Simulation summary

According to optB86b-vdW, rhombohedral InAl4P4As (space group R3m) (+1% uniaxial strain along [1-100]) has a calculated minimum direct band gap of 1.893 eV. At the SCAN0 level, InAl3Sb3As (space group R3m) shows a calculated minimum direct band gap of 1.198 eV. According to hybrid DFT (HSE06), monoclinic francium aluminum sulfide FrAlS2 (space group C2/c) has a calculated minimum direct band gap of 4.179 eV. At the hybrid DFT (HSE06) level, K2O (space group Pnma) shows a calculated minimum direct band gap of 3.691 eV. According to hybrid DFT (HSE06), CsCu2F3 (space group Immm) has a calculated minimum direct band gap of 2.499 eV, a hole conductivity effective mass (directional harmonic mean) of 4.356 m_e, a modulus of rigidity (Hill average) of 6.75 GPa, a modulus of elasticity (Hill average) of 18.75 GPa, a Hill-averaged Poisson ratio of 0.389 and a longitudinal sound speed in the polycrystalline material of 2.751 km s⁻¹. According to AM05, tetragonal Mg2SiGeSb4 (space group I-4) has a calculated minimum direct band gap of 0.580 eV. According to rVV10, Zr4Se3S5 (space group Cm) has a calculated minimum direct band gap of 0.670 eV. At the WC level, orthorhombic ordered K0.5Rb0.5O (space group Imm2) shows a calculated minimum direct band gap of 2.120 eV.